{"formula": "orthorhombic CdZn3SeS2Te", "sg": "Pmm2", "xc": "PBE+D3(BJ)", "CdZn3Se3Te–CdZn3S3Te mixing energy (Pmm2 endmembers as reference) [meV per atom]": 4.289}